Calculated properties

Task: estimate the r²SCAN on HSE06 geometries result for a complex of Y at the Zr position and F at the O position (Y_Zr–F_O) in m-zirconium(IV) oxide (charge +1, spin 1/2, on the O site with 3 Zr at a mean 2.09 Å, about C1 symmetry, nucleus: F with 2 Zr at 2.13 to 2.29 Å and 1 Y at 2.23 Å, part of the defect, 2.82 Å from the atom with the most spin) (remark: in a test radical the isotropic part was over 25% off the all-electron value).
Answer: isotropic ¹⁹F hyperfine coupling a 2.82 MHz and axial ¹⁹F hyperfine coupling b (A∥ = a + 2b) 6.21 MHz

Task: estimate the r²SCAN+rVV10 result for the reaction O-Ta(NMe2)4* + N2H4 → O-Ta(NMe2)3(NHNH2)* + HNMe2 (co-reactant's ligand exchange; following O-H* + Ta(NMe2)5 → O-Ta(NMe2)4* + HNMe2; the grafted Ta is bonded to one O of the surface) on α-cristobalite SiO2(101) with a single-silanol density of 4.9 nm⁻² (in-plane supercell area of 1.63 nm²) (remark: the saddle covers only a later part of the step).
Answer: Ta-N distance at the transition state (a bond that the reaction forms) 2.25 Å, H-O distance at the transition state (a bond that the reaction forms) 1.28 Å, H-N distance at the transition state (a bond that the reaction forms) 1.02 Å, N-H distance at the transition state (a bond that the reaction breaks) 1.21 Å, O-H distance at the transition state (a bond that the reaction breaks) 4.06 Å and Ta-N distance at the transition state (a bond that the reaction breaks) 2.44 Å

Q: What does optB88-vdW on rev-vdW-DF2 geometries give for an ordered monolayer of the carboxylic acid C3H6O2 (R-COOH → RCOO* + ½ H2, R = ethyl) on bare Al(111) surface (4.15 molecules/nm², 2 per cell) (remark: not checked against measurements; noisy by about 0.05 eV)?
A: The work function of the uncoated surface is 4.21 eV.

Task: estimate the TASK result for a Si vacancy near the interface of SiO2 on 4H-SiC(1-100) (1.0 Å into the 4H-SiC from interface 1, at a site bonded to 3 C + 1 O) (remark: one site in one model; the defect moves or rebonds away from this site; includes a wider rearrangement of the stack; its rebonding leaves an atom further out short of a bond; not converged with the cell's size; the same calculation in HSE06 missed its lab check).
Answer: effective correlation energy U (charge -1) 1.68 eV and effective correlation energy U (charge -2) -0.19 eV

Q: What does harmonic transition-state theory on r²SCAN+rVV10//rev-vdW-DF2 give for Si3H8* → SiH3SiHSiH3* + H* over Si-terminated tetragonal WSi2(112) in the presence of 4.8 CH3 per nm² (in-plane cell area 1.24 nm²) (remark: the same calculation in rev-vdW-DF2 missed its lab check on clean surfaces' barriers; the layer rearranges into a higher form than its reference, and a lower one may exist; the barrier may be too high, as the path starts above the reactants' lowest state; the surface itself rearranges)?
A: The log10 of the backward rate constant in s⁻¹ (300 °C, per site at unit coverages) is 2.3.

Task: estimate the RPBE//rev-vdW-DF2 result for the cyclo[CH2CH2CH2CH2CH2CH2CH2CH] surface species on iridium (100) (remark: the same calculation in rev-vdW-DF2 missed its lab check).
Answer: formation energy (against CH4(g) and H2(g)) 7.48 eV

Q: What does LAK on r²SCAN geometries give for a Ga atom (bonded to 4 O; 3.73 Å from the defect) at an O vacancy holding two H (charge 0; as two H on metals; the missing O was bonded to 2 In and 2 Ga; nearest metals Ga at 1.8 Å, In at 2.3 Å, Ga at 2.5 Å, In at 2.6 Å and Ga at 3.5 Å) in indium gallium oxide (amorphous, 3 In per 1 Ga) (remark: such values missed their lab check; a learned potential made the glass)?
A: The quadrupole coupling C_Q of ⁷¹Ga is -10.8 MHz.

Q: What does optB88-vdW//rev-vdW-DF2 give for NH3* → NH2* + H* on EtCp-precovered Ru(10-15) (1.8 EtCp/nm²) (in-plane cell area 1.69 nm²) (remark: not checked against measurements)?
A: The reaction energy (each species adsorbed separately) is -0.69 eV.

Task: estimate the RPBE on r²SCAN geometries result for vacancy-mediated migration of Mg in AlNTi2 [P63/mmc] (substitutional on the Al site, paired with V_Al) (remark: not checked against measurements).
Answer: solute-vacancy binding energy (positive if they attract) -0.03 eV

Task: estimate the r²SCAN result for an O atom (bonded to 1 In and 2 Ga; 2.86 Å from the defect) at interstitial H (charge -1; as a hydroxyl; nearest metals Ga at 2.4 Å, Ga at 2.5 Å, Ga at 2.8 Å, In at 2.9 Å and In at 3.2 Å) in amorphous In-Ga oxide (In:Ga = 1:2) (remark: such values missed their lab check; a learned potential made the glass; metals trap two of the electrons, and in HSE06 such forms are almost never as stable as charge +1; includes a lasting rearrangement of the glass).
Answer: quadrupole coupling C_Q of ¹⁷O 5.42 MHz and field-gradient asymmetry η 0.34

Q: What does PBEsol at r²SCAN's lattice give for a complex of Si at the Hf position and C at the O position (Si_Hf–C_O) in polar orthorhombic hafnium(IV) oxide [Pca21] (charge +1, at a 4-fold site of O, C1 symmetry, local vibrational mode: the 3rd highest of 4) (remark: its lab check passed, but had no case like this)?
A: The harmonic wavenumber is 826 cm-1.

Task: estimate the ωB97M-V//ωB97X-D3(BJ) result for gaseous Cu(nacnac)(CNMe) (name: (N,N'-dimethyl-2,4-pentanediiminato)(methyl isocyanide)copper).
Answer: change in the cation's energy on relaxing from the neutral's geometry -0.11 eV

Q: What does HSE give for Cu at the Ti position (Cu_Ti) in rutile titanium(IV) oxide [P42/mnm] (net spin moment: 4 μB for charge +1, 3 μB for charge 0) (remark: the same atoms are lower as another defect; depends on the cell's size; such energies were too low in their lab check)?
A: The vertical emission energy if radiative (electron capture at charge +1) is 1.84 eV.

Q: What does HSE06-D3(BJ)//r²SCAN+rVV10 give for the reaction Si-H* + V(NMe2)4 → Si-V(NMe2)3* + HNMe2 (ligand exchange on a hydrogen-ended surface) on Si(100)-(2×1), with one H on each dimer atom (1.18 nm² cell) (remark: not checked against measurements; a lower path may exist)?
A: The activation barrier (from the adsorbed state) is 0.79 eV, the transition-state energy (relative to the separated reactants) is -0.02 eV, the reverse barrier (from the adsorbed products) is 0.32 eV and the overall barrier (largest rise from any state to a later one, desorption included) is 0.79 eV.

Task: estimate the r²SCAN ΔSCF on r²SCAN+rVV10 geometries result for a Zr atom (bonded to 4 Cl, and to O of the surface) of intact adsorbed ZrCl4 on β-Si3N4(0001) surface with 6.0 OH and 6.0 NH groups per nm² (surface coverage 0.67 nm⁻²) (remark: not checked against measurements; the surface is metastable, as it has a lower form; a bond of the surface opens; less sure for a transition metal in a compound).
Answer: core-level Zr 3d5/2 binding-energy shift (relative to Zr bonded to 4 Cl in gaseous ZrCl4) -1.29 eV, initial-state part of the Zr 3d5/2 shift (relative to Zr bonded to 4 Cl in gaseous ZrCl4) -0.31 eV and final-state (screening) part of the Zr 3d5/2 shift (relative to Zr bonded to 4 Cl in gaseous ZrCl4) -0.98 eV

Task: estimate the RPBE//r²SCAN+rVV10 result for the etch step (*Ge)3GeH + I(g) → (*Ge)3Ge• + HI(g) (I• taking H) on Ge(111) surface with each topmost Ge atom bonded to one H atom (simulation cell of 1.25 nm²) (remark: r2SCAN+rVV10 missed its lab check on barriers; a barrierless path may exist; a lower path may exist; no saddle was found; semilocal DFT tends to lower or remove radicals' barriers).
Answer: activation barrier (from the adsorbed state) 0.09 eV

Q: What does r²SCAN give for potassium metatantalate (KTaO3) [Pm-3m] (cubic perovskite, (110)[1-10] shear, remaining stress components relaxed) (remark: past the first instability in r2SCAN)?
A: The distance between the Ta-O neighbours that the load stretches most (at 21% shear strain) is 2.273 Å, the distance between the Ta-O neighbours that the load stretches most (at 24.5% shear strain) is 2.327 Å, the distance between the Ta-O neighbours that the load stretches most (at 28% shear strain) is 2.381 Å, the distance between the Ta-O neighbours that the load stretches most (at 31.5% shear strain) is 2.436 Å, the distance between the Ta-O neighbours that the load stretches most (at 35% shear strain) is 2.491 Å and the distance between the Ta-O neighbours that the load stretches most (at 38.5% shear strain) is 2.545 Å.

Q: What does transition-state theory on r²SCAN+rVV10 give for a single Bi_ad on clean NiSi(010) (standard Pnma setting, b shorter than a and c) (remark: this method missed its lab check on barriers; probably depends on the cell's size; the thin slab distorts; the surface is metastable, as it has a lower form)?
A: The rate per path of hopping in the easiest direction (25 °C) is 36000 s⁻¹, the rate per path of hopping in the easiest direction (100 °C) is 1.2e+06 s⁻¹, the rate per path of hopping in the easiest direction (250 °C) is 6.5e+07 s⁻¹ and the rate per path of hopping in the easiest direction (400 °C) is 6e+08 s⁻¹.

Task: estimate the HISS result for F at the O position (F_O) in alpha-aluminum(III) oxide (net spin moment: 0 μB for charge +1, 1 μB for charge 0) (remark: one charge is never the lowest (negative U)).
Answer: mass-weighted displacement ΔQ between the charge states (+1/0) 2.72 amu^½ Å and largest displacement of an atom between the charge states (+1/0) 0.48 Å

Task: estimate the ωB97M-V/C-PCM//B3LYP-D4 result for the cleavage of the Ge–Se bond by HCl in water for the GeH2(OH)-SeGeH3 cluster model of GeSe (with 3 extra water molecules treated explicitly, 1 mol L⁻¹ preassembled etchant, via an associative pathway) (remark: this method missed its lab check).
Answer: Gibbs energy of the reactant complex relative to the separated reactants (25 °C) 12.8 kJ/mol, Gibbs energy of the intermediate relative to the separated reactants (adduct, 25 °C) 35.8 kJ/mol, Gibbs energy of the second transition state relative to the separated reactants (Ge-Se breaks, 25 °C) 67.5 kJ/mol and Gibbs energy of the product complex relative to the separated reactants (25 °C) 30.5 kJ/mol

Task: estimate the r²SCAN+rVV10 result for a free-standing ZrO2 slab (parent phase: tetragonal P42/nmc, orientation: (101), cation layers: 6) (indexing cell: 3.6 × 3.6 × 5.2 Å, surfaces: bare, defects per 45 Å² cell: 2 In_Zr and 1 V_O, dopant position: outermost cation layer) (remark: not checked against measurements).
Answer: mean effective coordination number of In 4.95, mean bond length of In 2.168 Å, mean Bader charge of In 1.94 e, shortest distance from In to In 3.52 Å, shortest distance from In to O vacancy 2.26 Å and mean change in the bond vectors far from the dopants 0.01 Å

Task: estimate the harmonic transition-state theory on rev-vdW-DF2 result for AlI(ads) → Al(ads) + I(ads) on RhAl(110) (Al/Rh termination) with 8.9 O nm⁻² preadsorbed (in-plane cell area 1.01 nm²) (remark: this method missed its lab check on clean surfaces' barriers; the surface itself rearranges; may include a further rebuilding of the surface; any barrier to entering the layer is left out).
Answer: log10 of the reaction probability per collision from the gas (300 °C, if the layer doesn't block it) 0.0

Q: What does PW6B95-D3(BJ)//ωB97X-D3(BJ) give for the reactant complex of the gas-phase reaction MoH2Cp2 + C6H5OH → MoH2(OC6H5)Cp + CpH (singlet; second reactant: a molecular model of a phenolic hydroxyl; surface modeled: an oxidised carbon mask, or a resist) (remark: not checked against measurements)?
A: The enthalpy at 298 K relative to the separated reactants is -35.4 kJ/mol.

Q: What does HSE give for a complex of O at the N position and Mg at the B position (O_N–Mg_B) in h-boron nitride [P63/mmc] (at the measured lattice, charge -1, spin 1/2, about Cs symmetry, nucleus: N with 3 B at 1.43 to 1.45 Å, 4.11 Å from the atom with the most spin, mean of 2 alike)?
A: The isotropic ¹⁴N hyperfine coupling a is 0.65 MHz, the axial ¹⁴N hyperfine coupling b (A∥ = a + 2b) is 0.13 MHz, the quadrupole coupling eQVzz/h of ¹⁴N is 0.20 MHz, the field-gradient asymmetry η is 0.44 and the net spin on the atom (in its Voronoi cell) is 0.001 electrons.